Task: estimate the r2SCAN meta-GGA result for KCsTeBr<sub>4</sub> in Pmmm.
Answer: magnetic moment per atom 0.0 μB per atom

Q: What does r2SCAN meta-GGA give for Pd<sub>3</sub>Rh<sub>5</sub>P<sub>4</sub> in P-43m?
A: The magnetic moment per atom is 0.0 μB per atom.